First-principles data

amorphous InGaZnO4 of low density (4.75 g/cm³), Ga atom (bonded to 4 O; 3.15 Å from the defect) at interstitial H (charge +1; as a hydroxyl; nearest metals Ga at 2.4 Å, Zn at 2.6 Å, Ga at 3.2 Å, In at 3.2 Å and Ga at 3.4 Å) by r²SCAN (remark: such values missed their lab check; a learned potential made the glass; includes a lasting rearrangement of the glass) → ⁷¹Ga QCC (C_Q) -8.2 MHz, EFG asymmetry parameter η 0.74
amorphous phase of In-Ga-Zn-O with 3:1:1 cation stoichiometry, Ga atom (bonded to 4 O at 1.83 to 1.86 Å), non-defective cell, melt-quench realization 2 by HSE06 on r²SCAN geometries (remark: such values missed their lab check; a learned potential made the glass) → ⁷¹Ga QCC (C_Q) 15.8 MHz
amorphous In-Ga oxide (In:Ga = 1:2), Ga atom (bonded to 4 O at 1.84 to 1.88 Å), defect-free, quenched sample 1 by LAK on r²SCAN geometries (remark: such values missed their lab check; a learned potential made the glass) → ⁷¹Ga QCC (C_Q) -16.1 MHz
amorphous In-Ga-Zn oxide (In:Ga:Zn = 1:3:2), Ga atom (bonded to 4 O at 1.83 to 1.91 Å), defect-free, quenched sample 2 by HSE06 on r²SCAN geometries (remark: such values missed their lab check; a learned potential made the glass) → ⁷¹Ga QCC (C_Q) -15.5 MHz
amorphous phase of In-Ga-Zn-O with 1:1:2 cation stoichiometry, Ga atom (bonded to 4 O; 3.56 Å from the defect) at an O vacancy holding two H (charge +2; as one H on metal and a hydroxyl; the missing O was bonded to 1 In, 1 Ga and 2 Zn; nearest metals In at 2.0 Å, Zn at 2.2 Å, Zn at 2.4 Å, Ga at 2.6 Å and Zn at 3.5 Å) by HSE06 on r²SCAN geometries (remark: such values missed their lab check; a learned potential made the glass; includes a lasting rearrangement of the glass) → ⁷¹Ga QCC (C_Q) 26.8 MHz
amorphous In-Ga-Zn oxide (In:Ga:Zn = 4:2:3), Ga atom (with a share of the trapped electrons; neighbours O at 1.88, 1.93 and 1.94 Å; nearest metal Zn at 2.46 Å; 3.49 Å from the defect) at interstitial H (charge -1; as a hydroxyl; nearest metals In at 2.3 Å, In at 2.5 Å, Zn at 2.5 Å, In at 2.6 Å and In at 2.8 Å) by r²SCAN (remark: such values missed their lab check; a learned potential made the glass; metals trap two of the electrons, and in HSE06 such forms are almost never as stable as charge +1) → ⁷¹Ga QCC (C_Q) -28.1 MHz, EFG asymmetry parameter η 0.24
amorphous phase of In-Ga-Zn-O with 2:1:2 cation stoichiometry, Ga atom (bonded to 4 O; 3.61 Å from the defect) at interstitial H (charge -1; as H on metal; nearest metals Zn at 1.7 Å, In at 1.8 Å, In at 2.4 Å, In at 3.1 Å and Zn at 3.6 Å) by HSE06 on r²SCAN geometries (remark: such values missed their lab check; a learned potential made the glass; usually not the lowest form at this charge) → ⁷¹Ga QCC (C_Q) 22.1 MHz
amorphous In-Ga-Zn oxide (In:Ga:Zn = 2:3:1), Ga atom (bonded to 4 O at 1.80 to 1.88 Å), defect-free, quenched sample 2 by r²SCAN with semicore states (remark: such values missed their lab check; a learned potential made the glass) → ⁷¹Ga QCC (C_Q) -17.2 MHz
amorphous phase of In-Ga-Zn-O with 2:2:1 cation stoichiometry, Ga atom (bonded to 4 O at 1.83 to 1.94 Å), non-defective cell, melt-quench realization 7 by HSE06 on r²SCAN geometries (remark: such values missed their lab check; a learned potential made the glass) → ⁷¹Ga QCC (C_Q) 20.6 MHz
glassy Ga2O3, Ga atom (bonded to 4 O; 3.91 Å from the defect) at interstitial H (charge +1; as a hydroxyl; nearest metals Ga at 2.4 Å, Ga at 2.5 Å, Ga at 2.6 Å, Ga at 2.7 Å and Ga at 3.2 Å) by LAK on r²SCAN geometries (remark: such values missed their lab check; a learned potential made the glass) → ⁷¹Ga QCC (C_Q) 32.6 MHz
amorphous Ga-Zn oxide (Ga:Zn = 2:1), Ga atom (bonded to 4 O at 1.83 to 1.88 Å), defect-free, quenched sample 2 by HSE06 on r²SCAN geometries (remark: such values missed their lab check; a learned potential made the glass) → ⁷¹Ga QCC (C_Q) -8.5 MHz
amorphous phase of In-Ga-Zn-O with 4:1:1 cation stoichiometry, Ga atom (bonded to 4 O at 1.85 to 1.91 Å), non-defective cell, melt-quench realization 2 by LAK on r²SCAN geometries (remark: such values missed their lab check; a learned potential made the glass) → ⁷¹Ga QCC (C_Q) 31.6 MHz
indium gallium oxide (amorphous, 1 In per 5 Ga), Ga atom (bonded to 4 O; to 5 O without the defect; 3.90 Å from the defect) at interstitial H (charge -1; as H on metal; nearest metals Ga at 1.7 Å, In at 2.3 Å, Ga at 2.5 Å, In at 2.8 Å and In at 3.1 Å) by HSE06 on r²SCAN geometries (remark: such values missed their lab check; a learned potential made the glass; usually not the lowest form at this charge) → ⁷¹Ga QCC (C_Q) -28.7 MHz
indium gallium oxide (amorphous, 1 In per 1 Ga), Ga atom (bonded to 4 O at 1.82 to 1.92 Å), non-defective cell, melt-quench realization 3 by r²SCAN (remark: such values missed their lab check; a learned potential made the glass) → ⁷¹Ga QCC (C_Q) 23.8 MHz, EFG asymmetry parameter η 0.15
amorphous phase of In-Ga-Zn-O with 2:1:1 cation stoichiometry, Ga atom (bonded to 5 O; to 6 O without the defect; 2.80 Å from the defect) at interstitial H (charge -1; as a hydroxyl; nearest metals Ga at 2.4 Å, Ga at 2.7 Å, In at 2.7 Å, Ga at 2.8 Å and Ga at 3.1 Å) by LAK on r²SCAN geometries (remark: such values missed their lab check; a learned potential made the glass; the structure isn't a minimum in HSE06; it may ionize in a larger cell; metals trap two of the electrons, and in HSE06 such forms are almost never as stable as charge +1) → ⁷¹Ga QCC (C_Q) -17.2 MHz
gallium zinc oxide (amorphous, 5 Ga per 1 Zn), Ga atom (bonded to 4 O at 1.82 to 1.86 Å) (the highest in coupling of 3 such), non-defective cell, melt-quench realization 1 by r²SCAN (remark: such values missed their lab check; a learned potential made the glass) → ⁷¹Ga QCC (C_Q) 10.0 MHz, EFG asymmetry parameter η 0.39
amorphous phase of In-Ga-Zn-O with 1:4:1 cation stoichiometry, Ga atom (bonded to 4 O; 2.86 Å from the defect) at an O vacancy holding one H (charge +1; as H on metal; the missing O was bonded to 1 In and 2 Ga; nearest metals Ga at 1.9 Å, In at 2.5 Å, Ga at 2.9 Å, Ga at 2.9 Å and Ga at 3.3 Å) by r²SCAN (remark: such values missed their lab check; a learned potential made the glass) → ⁷¹Ga QCC (C_Q) 56.1 MHz, EFG asymmetry parameter η 0.27
amorphous phase of In-Ga-Zn-O with 1:2:1 cation stoichiometry, Ga atom (neighbours O at 1.79, 1.87, 1.89 and 2.01 Å; nearest metal Zn at 2.77 Å; 2.5 Å from the defect) at an O vacancy (charge +2; the missing O was bonded to 3 Ga; nearest metals Ga at 2.5 Å, Ga at 2.7 Å, Ga at 3.3 Å, Zn at 3.3 Å and Zn at 3.4 Å) by r²SCAN (remark: such values missed their lab check; a learned potential made the glass; includes a lasting rearrangement of the glass; the sign means little, as η is near 1) → ⁷¹Ga QCC (C_Q) -28.6 MHz, EFG asymmetry parameter η 0.90
amorphous In-Ga oxide (In:Ga = 3:1), Ga atom (bonded to 4 O; to 5 O without the defect; 2.50 Å from the defect) at an O vacancy holding one H (charge -1; as H on metal; the missing O was bonded to 2 In and 2 Ga; nearest metals Ga at 2.0 Å, In at 2.2 Å, In at 2.4 Å, Ga at 2.5 Å and Ga at 3.3 Å) by LAK on r²SCAN geometries (remark: such values missed their lab check; a learned potential made the glass; it may ionize in a larger cell; metals trap two of the electrons, and in HSE06 such forms are almost never as stable as charge +1; includes a lasting rearrangement of the glass) → ⁷¹Ga QCC (C_Q) -12.1 MHz
amorphous phase of In-Ga-Zn-O with 3:1:2 cation stoichiometry, Ga atom (bonded to 4 O at 1.84 to 1.88 Å), non-defective cell, melt-quench realization 6 by HSE06 on r²SCAN geometries (remark: such values missed their lab check; a learned potential made the glass) → ⁷¹Ga QCC (C_Q) 21.0 MHz
amorphous In-Ga-Zn oxide (In:Ga:Zn = 3:2:1), Ga atom (neighbours O at 1.85, 1.85 and 1.89 Å; H at 1.60 Å; nearest metal Ga at 3.03 Å; 1.6 Å from the defect) at an O vacancy holding one H (charge +1; as H on metal; the missing O was bonded to 2 In, 1 Ga and 1 Zn; nearest metals Ga at 1.9 Å, Zn at 2.5 Å, In at 2.7 Å, In at 3.1 Å and In at 3.6 Å) by r²SCAN (remark: such values missed their lab check; a learned potential made the glass) → ⁷¹Ga QCC (C_Q) 22.3 MHz, EFG asymmetry parameter η 0.23